Simulation summary

α-gallium(III) nitride, temperature: 300
functional: r²SCAN
c-axis phonon thermal conductivity κph at T = 300 K (Boltzmann transport equation, r²SCAN meta-GGA): 232.55 W m-1 K-1
measured: thermal conductivity 200 W/(m K) (along c)

orthorhombic ScCaB3O7 in Cmm2, temperature: 300
functional: r²SCAN
c-axis phonon thermal conductivity κph at T = 300 K (Boltzmann transport equation, r²SCAN meta-GGA): 12.61 W m-1 K-1

tetragonal LaOSe in I41/acd, temperature: 300
functional: r²SCAN
c-axis phonon thermal conductivity κph at T = 300 K (Boltzmann transport equation, r²SCAN meta-GGA): 1.53 W m-1 K-1

HgSe4 in P3121, temperature: 300
functional: r2SCAN+rVV10
c-axis phonon thermal conductivity κph at T = 300 K (Boltzmann transport equation, r²SCAN meta-GGA): 0.86 W m-1 K-1

monoclinic TiAlCaN3 in Cc, temperature: 300
functional: r²SCAN
c-axis phonon thermal conductivity κph at T = 300 K (Boltzmann transport equation, r²SCAN meta-GGA): 18.23 W m-1 K-1

rhombohedral AlZnAsSe in R3m, temperature: 300, grain: 20
functional: r2SCAN+rVV10
c-axis phonon thermal conductivity κph at T = 300 K (Boltzmann transport equation, r²SCAN meta-GGA): 16.57 W m-1 K-1

trigonal ordered Ga0.5Al0.5P in P3m1, temperature: 300, grain: 20
functional: r²SCAN
c-axis phonon thermal conductivity κph at T = 300 K (Boltzmann transport equation, r²SCAN meta-GGA): 44.61 W m-1 K-1

rhombohedral ScTlSe2 in R-3m, temperature: 300
functional: r2SCAN+rVV10
c-axis phonon thermal conductivity κph at T = 300 K (Boltzmann transport equation, r²SCAN meta-GGA): 1.38 W m-1 K-1